With r2SCAN+rVV10, we obtain for epitaxial Ti lattice-matched in-plane to TiN(111), with a full layer of O at the positions of the next N atoms (remark: this method missed its lab check on wetting; an idealized termination) an energy per atom to add monolayer 1 from the unstrained bulk metal (negative if it wets) of 0.43 eV, an energy per atom to add monolayer 2 from the unstrained bulk metal of -0.52 eV, an energy per atom to add monolayer 3 from the unstrained bulk metal of 0.12 eV, a change in surface energy from the first monolayer, against the bulk metal of 0.89 J/m² and a binding energy per atom of the first monolayer against free atoms (positive if bound) of 4.45 eV.
With rev-vdW-DF2, we obtain for an ordered monolayer of the carboxylic acid C9H18O2 (R-COOH → RCOO* + ½ H2, R = octyl) on bare Au(111) (remark: this kind of calculation missed its lab check; without the herringbone reconstruction) a packing density with the lowest energy per molecule (out of 3.92, 4.58 and 5.49) of 5.49 molecules/nm².
Calculations on SiCl3N(CH3)2* → SiCl2N(CH3)2* + Cl* on the Si-terminated tetragonal WSi2(112) surface with harmonic transition-state theory on optB88-vdW//rev-vdW-DF2 (remark: the same calculation in rev-vdW-DF2 missed its lab check on barriers) yield a log10 of the forward rate constant in s⁻¹ (200 °C) of 5.1, a log10 of the forward rate constant in s⁻¹ (300 °C) of 6.4, a log10 of the forward rate constant in s⁻¹ (400 °C) of 7.3, a log10 of the backward rate constant in s⁻¹ (300 °C, per site at unit coverages) of -5.7 and a log10 of the reaction probability per collision from the gas (300 °C) of -3.5.
Calculations on the reaction Zr-O + H2O → Zr-OH + H-O of one molecule with one Zr-O bond in a-ZrO2 (single typical site: bond length 2.02 Å, Zr under attack with 7 O neighbors, departing O with 3 Zr neighbors and angles to the bond of 107° and 145°) with r2SCAN+rVV10 (remark: this method missed its lab check on reaction energies; a learned potential made the glass; other bonds change too; the search is unsure in glasses with a metal; the attacked bond doesn't fully break) yield a reaction energy (from the free gas and the empty glass, negative if favourable) of 0.37 eV.
Calculations on the reaction Ni(CH3)2* → Ni(CH3)2(g) at the added Ni atom (originally bonded to 4 Cl) on NiCl2(10-14) with a single extra NiCl2 formula unit (surface unit cell of 1.44 nm²) with rev-vdW-DF2//r2SCAN+rVV10 (remark: not checked against measurements; another spin state is close in energy) yield a desorption energy of the etch product of 1.83 eV.
With rev-vdW-DF2, we obtain for SiH3F adsorbed on the Si-terminated CoSi2(111) surface (remark: this method missed its lab check on binding energies) a harmonic free energy of adsorption at 10 Pa (200 °C) of 0.79 eV, a harmonic free energy of adsorption at 10 Pa (300 °C) of 0.99 eV and a harmonic free energy of adsorption at 10 Pa (400 °C) of 1.19 eV.
With r2SCAN, we obtain for an O atom (neighbours Ga at 1.87 Å (which has 4 O), Ga at 1.88 Å (4 O), Zn at 2.01 Å (5 O); H at 2.16 Å; 2.16 Å from the defect) at interstitial H (charge 0; as H on metal; nearest metals Zn at 1.9 Å, Ga at 1.9 Å, Ga at 2.2 Å, Ga at 2.9 Å and Zn at 2.9 Å) in amorphous Ga-Zn oxide (Ga:Zn = 5:1) (remark: a learned potential made the glass; this form is never the stable one in HSE06) an isotropic ¹⁷O hyperfine coupling of -24.3 MHz, a principal ¹⁷O hyperfine value (smallest in size) of -7.3 MHz, a principal ¹⁷O hyperfine value (middle in size) of -7.5 MHz and a principal ¹⁷O hyperfine value (largest in size) of -58.1 MHz.
Calculations on the gas-phase reaction BMe2(NHiPr) → BHMe2 + HN=CMe2 with transition-state theory on PBE0-D3(BJ) (remark: not checked against measurements; the saddle lies below the separated products) yield a log10 of the high-pressure rate constant in s⁻¹ (200 °C) of -11.0, a log10 of the high-pressure rate constant in s⁻¹ (300 °C) of -6.7 and a log10 of the high-pressure rate constant in s⁻¹ (400 °C) of -3.7.